{"formula": "O vacancy with added 2 F near the interface of SiO2 on Si0.5Ge0.5(001) strained to Si", "case": "in the Si0.5Ge0.5, 0.3 Å away from interface 1", "xc": "HISS", "remark": "one site in one model; shallow levels aren't counted", "stable charge state for EF from EV to EC in Si0.5Ge0.5 [e]": 0.00}